First-principles data

Tl₃NSeS₂ (Cm) was studied in r2SCAN (remark: doubtful: it includes the strain energy of another functional's geometry), where its energy of mixing from Tl3NSe3 and Tl3NS3 in the R3m structure equals -3.263 meV/atom. The (010) surface of RuTiO₄ (Cmmm) (thickness t = 6.7 Å) was studied in PBE, where its mean distance to the nearest neighbour equals 1.890 Å, its distance between the film's outermost nuclei equals 6.064 Å and its shortest distance between two atoms equals 1.824 Å. Within PBE, Cl_S (site 2 of 4) in ordered ZnS₀.₈Se₀.₂ (R3m) (Cl doping level: 25%) is found to have a calculated widest gap near the Fermi level of 0.330 eV and a calculated gap between filled and empty levels of 0.000 eV. Within PBEsol, the (010) surface of ordered In₀.₇₅Al₀.₂₅As (Cm) (thickness t = 10.5 Å) is found to have an ionization potential of 4.99 eV. Within LDA, the (001) surface of tetragonal MoSrO₄ (thickness t = 9.1 Å) is found to have an ionization potential of 7.19 eV. Within PBE, the (010) surface of Cu2SnS3 (Cc) (11.4 Å film) is found to have a calculated band gap of 0.22 eV. The (001) surface of MgCaO₄ (P2₁/c) (thickness t = 7.7 Å) was studied in HSE06@PBE, where its calculated band gap equals 4.86 eV. Within PBE, Te_Bi in Li₆SbBi (R3̄m) (-0.5% biaxial strain in the (0001) plane (cubic {111}), 1 in 4 substituted) (remark: doubtful: it includes the strain energy of another functional's geometry) is found to have a substitution energy of -0.38 eV. Ge₂Bi₂SeTe₄ (Cm) was studied in PET-OMat-S (machine-learned potential), where its formation energy equals -0.13 eV per atom. Within r2SCAN, ordered Mg₀.₅Cd₀.₅B₂H₈ (Cmm2) is found to have a mean distance from Cd to its 12 nearest neighbours of 2.334 Å. Within optB88-vdW, C_N (site 4 of 4) in SbBN₂ (P3m1) (1 in every 16 substituted) is found to have a density of states within about 0.4 eV of the Fermi level of 0.129 states/eV per atom. Within r2SCAN, a sheet of PbZnO2 (P4mm) (3 layers) is found to have a mean electron effective mass of 0.38 electron masses. The (11-20) surface of Hg2STe (R3m) (6.6 Å film) was studied in PBE (remark: doubtful: it includes the strain energy of another functional's geometry), where its surface energy equals 0.09 J/m². Within HSE06, a (110) film of AlN (t ≈ 11 Å, outermost Al atoms replaced with B) is found to have a calculated band gap of 2.48 eV. GaAlSc₃YN₆ (C2) was studied in PBE, where its hole mass (harmonic mean over directions) equals 0.488 m_e and its energy of mixing from YSc4GaN6 and YAl4GaN6 in the C2 structure equals 29.08 meV/atom. Within HSE06, Te_Ge× in a sheet of GeTe (simulation box of 36 atoms) is found to have an ionization potential of 4.39 eV. Ga₆AsP₂Sb₃ (P31m) was studied in PBE, where its formation energy equals -0.21 eV per atom. Within HSE06, AlGaNP (R3m) is found to have a calculated gap between filled and empty levels of 0.000 eV. Within LDA, a (10-10) film of CuAuSb₂ (t ≈ 11 Å, outermost Sb atoms replaced with In) (remark: doubtful) is found to have a density of states within about 0.2 eV of the Fermi level of 0.392 states/eV per atom. Within GLLB-SC, a sheet of BN (Fmm2) (1 layer) is found to have a hole mass (harmonic mean over directions) of 0.775 m_e. Within PBEsol, the (100) surface of SnSi₅ (I4̄m2) (hydrogen-terminated film, 7.9 Å thick) is found to have an electron affinity of 3.70 eV. The (100) surface of WGeSi (I4mm) (thickness t = 8.2 Å) was studied in PET-OMat-S (machine-learned potential), where its surface energy equals 2.16 J/m². Within PBEsol, Liᵢ× in ordered Si₀.₅Ge₀.₅ (Cm) (biaxially strained by -2% in the (112̄0) plane ({110} in cubic notation), cell of 32 atoms) is found to have a largest shift of a host atom of 0.099 Å. Within HSE06, ordered Sn₀.₁Ge₀.₁Si₀.₈C (Pm) is found to have a calculated band gap of 1.92 eV.